Compound; Space group; Case; Functional; Calculated VBM–CBM gap [eV]
RhNb₈(1 1 0); I4/mmm, #139; 6.8-Å-thick slab; HSE; 0.00